First-principles data

We ran r2SCAN on TiMoN₂ (P-6m2, hexagonal) and found that its near-Fermi-level density of states (DOS, window half-width ≈ 0.2 eV) is 0.483 states/eV per atom.
We ran PBE on Ga₃Al₂P₂Sb₃ (Cm, monoclinic) (in the Ga₃Al₂As₂Sb₃ lattice) and found that its calculated energy gap is 0.24 eV.